First-principles data

Calculations on orthorhombic CaAl$_2$HfO$_6$ [Imm2] with WC yield a computed electronic band gap of 4.2 eV. With PBE+D3(BJ), we obtain for rhombohedral GaAlSb$_2$ [R3m] a computed electronic band gap of 0.3 eV. Calculations on tetragonal B$_3$PSb$_2$ [I-4m2] with DFT (PBEsol) yield a computed electronic band gap of 0.2 eV. Calculations on orthorhombic MgCd$_2$HgSe$_4$ [Pmm2] (uniaxial strain ε = -3% along [010]) with HSE06@PBE yield a computed electronic band gap of 1.2 eV. With HSE06 hybrid DFT, we obtain for LaScTa2O8 [Cm] a computed electronic band gap of 5.0 eV. With GFN1-xTB (tight binding), we obtain for zinc-blende BP [F-43m] (under biaxial strain of -1.5% in the (111) plane) a computed electronic band gap of 2.0 eV. Experiment gives unstrained BP (zinc blende, F-43m) a band gap of 2.0 eV. Calculations on orthorhombic HfTiO$_4$ [Pmn2$_1$] with r2SCAN meta-GGA yield a computed electronic band gap of 3.9 eV. In experiments on HfTiO4 (orthorhombic, Pbcn), the optical gap is 3.42 eV (nanostructure, nanocrystalline sputtered film, allowed indirect transition, optical transmission). Calculations on hexagonal Hf$_3$Al$_3$C$_5$ [P6$_3$/mmc] (under biaxial strain of +2% in the (0001) plane) with rSCAN yield a computed electronic band gap of 0.0 eV. Calculations on GeSi7 [P-43m] (+1% uniaxial strain along [111]) with HSE06@PBE yield a computed electronic band gap of 0.9 eV. With HSE06@PBE, we obtain for MgHg2ZnTe4 [Pm] (at 3 GPa) a computed electronic band gap of 1.2 eV. With HSE06@PBE, we obtain for orthorhombic Al$_4$GeSiS$_{10}$ [Pmn2$_1$] (ε$_{biax}$ = +1.6% in the (001) plane, all other strains zero) a computed electronic band gap of 2.8 eV. With DFT (PBEsol), we obtain for orthorhombic YSc$_4$InN$_6$ [Amm2] (under biaxial strain of +1.2% in the (001) plane) a computed electronic band gap of 1.0 eV. Calculations on PbTiO3 [R3m] (-2% uniaxial strain along [0001]) with DFT (PBE) yield a computed electronic band gap of 2.4 eV. Calculations on rhombohedral RuCo$_3$Si$_4$ [R3] with revPBE yield a computed electronic band gap of 0.0 eV. Calculations on monoclinic Ag$_2$HgSiO$_4$ [Pc] (uniaxial strain ε = +0.8% along [010]) with DFT (PBEsol) yield a computed electronic band gap of 0.0 eV. Calculations on monoclinic Ag$_4$PdNiSn$_2$ [Pm] (ε$_{biax}$ = +2% in the (001) plane, all other strains zero) with revTPSS yield a computed electronic band gap of 0.0 eV. Calculations on orthorhombic PbZnAsI [Pmm2] with DFT (PBE) yield a computed electronic band gap of 0.0 eV. With GFN1-xTB (tight binding), we obtain for trigonal MoSi$_4$C$_5$ [P3m1] (uniaxial strain ε = +3% along [0001]) a computed electronic band gap of 0.0 eV. With HSE06@PBE, we obtain for orthorhombic BaPbHfZrO$_6$ [Pmmm] a computed electronic band gap of 4.8 eV. With r2SCAN+rVV10, we obtain for cubic Mg$_2$AuAg [Fm-3m] (ε$_{biax}$ = +3% in the (111) plane, all other strains zero) a computed electronic band gap of 0.0 eV. Calculations on rhombohedral ScInAl$_2$O$_6$ [R3] with DFT (PBE) yield a computed electronic band gap of 3.5 eV. With DFT-LDA, we obtain for tetragonal BaAl$_4$ [I4/mmm] a computed electronic band gap of 0.0 eV. With HSE06 hybrid DFT, we obtain for monoclinic Tl$_2$BiSbTe$_4$ [C2/m] a computed electronic band gap of 0.4 eV. Calculations on tetragonal TaVN$_2$ [P4/mmm] with PW91 yield a computed electronic band gap of 0.0 eV.